Simulation summary

crystal  space group  theory  remark  maximum zone-center phonon frequency (no LO-TO splitting) [cm⁻¹]
In2Al5As4Sb3  R3m  DFT (r2SCAN)  without LO-TO splitting  372